Calculated properties

Mo3Ag (P2/m) was studied in DFT-PBEsol, where its N(E) within ~0.4 eV of EF equals 0.787 states/eV per atom.
AlVSb (P3112) was studied in AM05, where its N(E) within ~0.4 eV of EF equals 0.652 states/eV per atom, its spin polarization around the Fermi energy equals 3.16 % and its maximum local spin moment equals 0.143 μ_B.
Pt5Ca (P6/mmm) was studied in revPBE, where its N(E) within ~0.4 eV of EF equals 0.714 states/eV per atom.
Substitutional Au on the Pt site (site 1 of 2) in Pt3Ru5 (C2) (Au doping level: 16.7%) was studied in DFT-PBEsol, where its N(E) within ~0.4 eV of EF equals 1.045 states/eV per atom.
Within DFT-PBEsol, Pd4SeO3 (I-42m) is found to have a N(E) within ~0.4 eV of EF of 0.312 states/eV per atom and an energy relative to the composition-weighted average of PdO and PdSe in their P42/mmc forms of 120.2 meV/atom.
Substitutional Si on the Ge site (site 1 of 2) in Zn3Ni3Ge2 (Pmm2) (Si doping level: 25%) was studied in DFT-PBEsol, where its N(E) within ~0.4 eV of EF equals 0.407 states/eV per atom.
The (100) surface of IrPtSi2 (Pmn21) (7.1 Å film) was studied in DFT-r2SCAN, where its N(E) within ~0.4 eV of EF equals 0.411 states/eV per atom.
Within DFT (LDA), neutral Si on the C site (site 1 of 3) in SiC (C2) (30-atom supercell) is found to have a N(E) within ~0.4 eV of EF of 0.192 states/eV per atom.
Within DFT-r2SCAN, a neutral La vacancy in Ru2LaAs2 (I4/mmm) (25-atom supercell) is found to have a N(E) within ~0.4 eV of EF of 0.445 states/eV per atom.
Substitutional Si on the Al site in AlInTi6C2 (P4/mmm) (on 1 of 4 sublattice sites) was studied in DFT-r2SCAN, where its N(E) within ~0.4 eV of EF equals 0.652 states/eV per atom.
Sb substituting for Sn (next to 6 As) in Sn4As3P (Pm-3m) (1 in 16) was studied in revPBE, where its N(E) within ~0.4 eV of EF equals 0.354 states/eV per atom.
LiBC5 (Amm2) was studied in DFT-PBEsol, where its N(E) within ~0.4 eV of EF equals 0.024 states/eV per atom.
Substitutional Co on the Fe site in NiFeB2 (Amm2) (Co doping level: 16.7%) was studied in DFT-PBEsol, where its N(E) within ~0.4 eV of EF equals 0.479 states/eV per atom, its spin polarization around the Fermi energy equals -6.23 %, its total magnetization of the cell equals 4.186 μ_B and its maximum local spin moment equals 0.928 μ_B.
Within DFT-PBE, substitutional O on the N site in Ti2NCl (P-6m2) (on 1 of 9 sublattice sites) is found to have a N(E) within ~0.4 eV of EF of 0.589 states/eV per atom.
Within DFT (LDA), Zr substituting for V (5-fold site) in BiVC2 (P3m1) (12.5% Zr) is found to have a N(E) within ~0.4 eV of EF of 0.451 states/eV per atom.
Substitutional Sb on the Ge site (next to 3 Ni and 3 Pt) in Ni4Pt3Ge3Si (P3m1) (Sb doping level: 16.7%) was studied in DFT-PBEsol, where its N(E) within ~0.4 eV of EF equals 0.452 states/eV per atom.
Neutral C on the Se site in PbMgCSe (R3m) (28-atom supercell) was studied in PBE+D3(BJ), where its N(E) within ~0.4 eV of EF equals 0.338 states/eV per atom.
A neutral Ta vacancy in TaTiSi2 (Immm) (32-atom supercell, +1% in-plane biaxial strain, (010)-oriented in the ordered crystal's frame) was studied in DFT-PBEsol, where its N(E) within ~0.4 eV of EF equals 0.561 states/eV per atom.
Within DFT (LDA), a neutral Mo-on-Zr antisite in ZrMoS4 (P-6m2) (24-atom cell) is found to have a N(E) within ~0.4 eV of EF of 0.334 states/eV per atom.
ZrN (P63/mmc) was studied in DFT-PBEsol, where its N(E) within ~0.4 eV of EF equals 0.280 states/eV per atom, its Hill shear modulus equals 160.3 GPa, its Hill Young's modulus EH equals 400.1 GPa, its C11 equals 505.7 GPa, its C12 equals 149.1 GPa and its C13 equals 132.3 GPa. Experimentally, ZrN (NaCl type, Fm-3m) has a shear modulus of 159 GPa. Experimentally, ZrN (cubic, Fm-3m) has a Young's modulus of 500 GPa.
Neutral Mo on the As site (next to 2 Hf and 4 Mo) in MoHfAs2 (Imm2) (36-atom supercell) was studied in DFT-r2SCAN, where its N(E) within ~0.4 eV of EF equals 0.292 states/eV per atom.
Neutral Ag on the Mg site (site 2 of 2) in In3Ag3Mg2 (P-6m2) (24-atom supercell) was studied in DFT-PBE (remark: doubtful), where its N(E) within ~0.4 eV of EF equals 0.322 states/eV per atom.
Within DFT-PBE, Ir2RuWO8 (Cmmm) is found to have a N(E) within ~0.4 eV of EF of 0.399 states/eV per atom.
Substitutional F on the N site (site 1 of 3) in Ti6CN5 (P-1) (on 1 of 10 sublattice sites) was studied in r²SCAN+SOC, where its N(E) within ~0.4 eV of EF equals 0.406 states/eV per atom.
A neutral N vacancy (next to 6 Hf) in Zr3Hf2N5 (C2/m) (30-atom supercell) was studied in DFT-PBE, where its N(E) within ~0.4 eV of EF equals 0.345 states/eV per atom.
Within PW91, a neutral C vacancy (next to 3 Hf and 3 Zr) in ZrHf3C4 (R-3m) (32-atom supercell) is found to have a N(E) within ~0.4 eV of EF of 0.194 states/eV per atom.
Within DFT-PBEsol, substitutional Sb on the S site (3-fold site) in AlMo4S8 (I-4m2) (on 1 of 16 sublattice sites) is found to have a N(E) within ~0.4 eV of EF of 0.467 states/eV per atom.
antiperovskite GaMn3C was studied in DFT-r2SCAN (remark: doubtful: the k-mesh, or the interpolation on it, may be too coarse), where its N(E) within ~0.4 eV of EF equals 0.486 states/eV per atom and its spin polarization around the Fermi energy equals -31.66 %.
Ni2Pd2Pt2Si3 (Amm2) was studied in WC, where its N(E) within ~0.4 eV of EF equals 0.257 states/eV per atom.
Substitutional Cu on the Ag site in SnAgNi2 (R-3m) (25% Cu doping, +1.6% biaxial strain in the (111) plane) was studied in DFT-r2SCAN, where its N(E) within ~0.4 eV of EF equals 0.579 states/eV per atom.
Within DFT-PBEsol, Ge substituting for Ga in Co3Ga (P63/mmc) (1 in 6) is found to have a N(E) within ~0.4 eV of EF of 1.371 states/eV per atom, a spin polarization around the Fermi energy of -63.70 %, a total magnetization of the cell of 21.72 μ_B and a maximum local spin moment of 1.278 μ_B.
Ni3Cu3Sn2 (P-6m2) was studied in DFT-PBE, where its N(E) within ~0.4 eV of EF equals 0.567 states/eV per atom.